DFT results

[DFT (r2SCAN)] Zr2WNi [P4/mmm]: formation enthalpy = -0.09 eV per atom
[PET-MAD-S 1.6 (machine-learned potential)] GaAl3Sb3As [Pmm2]: formation enthalpy = -0.30 eV per atom